Task: estimate the r2SCAN+rVV10//rev-vdW-DF2 result for CHCC* dissociation into CHC* and C* on Ir(211) (remark: the same calculation in rev-vdW-DF2 missed its lab check).
Answer: activation energy from the adsorbed reactant 1.05 eV

Q: What does rev-vdW-DF2 give for HCOOH* → CHOH* + O* on Cp-precovered Mo(110) (2.3 Cp/nm²) (periodic surface cell of 1.75 square nanometres) (remark: the barrier may be too high, as the path starts above the reactants' lowest state)?
A: The O-C bond length in the transition state (breaking bond) is 1.77 angstrom, the rigid-slab imaginary frequency at the first-order saddle point, given as a positive number is 229 cm⁻¹, the net charge on the adsorbate at the saddle point (Bader partitioning) is -1.05 e and the zero-point vibrational energy correction to the forward reaction barrier is 0.00 eV.

Q: What does r2SCAN on HSE06 geometries give for P on N's site next to a vacancy of N in wurtzite GaN (space group P63mc) (charge 0, spin 1/2, about Cs symmetry, nucleus: Ga with 3 N at 1.94 to 1.99 Å, with the most spin, mean of 2 alike) (remark: the isotropic part lacks core polarization; in a test radical the isotropic part was over 25% off the all-electron value)?
A: The ⁶⁹Ga isotropic hyperfine coupling is 768 MHz and the Ga-69 dipolar hyperfine constant A_dip (A∥ = A_iso + 2A_dip) is 36.3 MHz.

Q: What does r²SCAN give for the point defect Sn_Ni in AlNi (space group Pm-3m, cubic)?
A: The q_Bader(Sn) is -1.26 e, the μ(Sn) is 0.0 μB, the relaxation volume is 14.9 Å³, the shortest Sn-Al interatomic distance is 2.67 angstrom and the shortest Sn-Ni interatomic distance is 2.83 angstrom.

Q: What does scalar-relativistic LDA give for an isolated neutral Fe–I atom pair (lowest electronic state found, relative to the separated-atom limit) (remark: not checked against measurements)?
A: The potential energy of interaction with the atoms 1.3 Å apart is 40.57 eV, the potential energy of interaction with the atoms 1.4 Å apart is 24.81 eV, the potential energy of interaction with the atoms 1.5 Å apart is 14.56 eV, the potential energy of interaction with the atoms 1.6 Å apart is 7.819 eV, the potential energy of interaction with the atoms 1.8 Å apart is 0.510 eV and the potential energy of interaction with the atoms 2 Å apart is -2.464 eV.

Task: estimate the LAK on r2SCAN geometries result for an O vacancy (charge +1; the missing O was bonded to 2 In and 2 Zn; nearest metals Zn at 1.9 Å, In at 2.0 Å, In at 2.1 Å, Zn at 2.3 Å and Zn at 3.1 Å) in amorphous In-Zn-O with In:Zn = 1:1 (remark: not checked against measurements; a learned potential made the glass; it may ionize in a larger cell; this form is never the stable one in HSE06).
Answer: standard deviation of the complete electron paramagnetic resonance line shape from hyperfine coupling to indium, gallium and hydrogen nuclei 116.3 mT, standard deviation σ of the entire In, Ga and H hyperfine pattern in ESR after removing the nucleus with the largest contribution 37.3 mT and spin participation number divided by the number of atoms in the cell (N ≈ 160) 0.098

Q: What does PBEsol + non-self-consistent spin-orbit coupling on rescaled r2SCAN geometries give for a suspended (100)-oriented film, 0.48 nm in thickness, of W (space group Im-3m, cubic) (3-layer slab at 300 K, current in the [011] direction) (remark: not checked against measurements; functionals differ widely on its moments; run without spin, though it may be magnetic)?
A: The ballistic conductance per unit width at E − E_F = -0.2 eV is 8.04 G₀/nm, the ballistic conductance per unit width at E − E_F = -0.1 eV is 8.25 G₀/nm, the ballistic conductance per unit width at E − E_F = +0.1 eV is 9.35 G₀/nm and the ballistic conductance per unit width at E − E_F = +0.2 eV is 9.36 G₀/nm.

Q: What does r²SCAN give for antipolar orthorhombic (Pbca) ZrO2 doped with 6.25 cat.% Al, charge-compensated by oxygen vacancies on 1.56% of the O sites (fully relaxed Zr30Al2O63 supercell, one special quasi-random structure) (remark: not checked against measurements)?
A: The min(a_pc, b_pc, c_pc) is 5.033 angstrom, the length of the middle pseudocubic axis is 5.091 angstrom and the length of the longest pseudocubic cell edge is 5.238 angstrom.

Q: What does HSE06 on r2SCAN geometries give for an H atom (neighbours In at 1.86 Å (which has 4 O); nearest O at 2.43 and 2.69 Å) with the most spin in its sphere at interstitial H (charge 0; as H on metal; nearest metals In at 1.9 Å, Ga at 2.5 Å, In at 3.0 Å, Zn at 3.2 Å and In at 3.3 Å) in amorphous In-Ga-Zn oxide (In:Ga:Zn = 2:1:1) (remark: a learned potential made the glass; the structure isn't a minimum in HSE06; this form is never the stable one in HSE06)?
A: The one-third of the trace of the ¹H hyperfine tensor is 855 MHz, the smallest-magnitude principal value of the ¹H hyperfine tensor is 852 MHz, the intermediate-magnitude principal value of the ¹H hyperfine tensor is 854 MHz and the ¹H HFCC (largest-magnitude principal component) is 858 MHz.

Q: What does PBEsol on rescaled r2SCAN geometries give for a pair of substitutional tungsten (replacing copper) and interstitial hydrogen atoms in Cu (space group Fm-3m, cubic) (108-site cell, d_pair = 1.88 Å, 4 host neighbors in common, CN(H–Cu) = 5) (remark: not checked against measurements)?
A: The binding energy E_b (positive values indicate an attractive interaction) is 0.120 eV.

Q: What does transition-state theory on HSE06-D3(BJ)//r2SCAN+rVV10 give for HfCl4 adsorbed on a full inhibitor layer of butanoic acid (bound by nPrCOOH + OH* → C4H7O2* + H2O; 3.4 per nm²) on amorphous SiO2 with 4.1 OH per nm² (1.45 nm² cell) (remark: not checked against measurements; one patch of a glass that a learned potential made; the slab has a lower form; with estimated vibrations)?
A: The E_a(molecular desorption, 250 °C) in the Arrhenius rate law is 1.65 eV, the common logarithm of k_des in s⁻¹ for the molecularly adsorbed species leaving intact at 150 °C is -1.7, the common logarithm of k_des in s⁻¹ for the molecularly adsorbed species leaving intact at 250 °C is 2.1 and the common logarithm of k_des in s⁻¹ for the molecularly adsorbed species leaving intact at 350 °C is 4.6.

Q: What does PBEsol give for diffusion of the pair of substitutional Al and a vacancy on Ti sites along the Σ5 (310)[001] symmetric tilt grain boundary in rock-salt TiN (remark: not checked against measurements)?
A: The activation energy for migration along [001] is 3.17 eV, the activation energy for migration along [1-30] is 2.69 eV, the lowest-direction migration energy relative to bulk is -1.25 eV and the migration barrier in the easiest direction minus the bulk's, plus the segregation energy is -1.49 eV.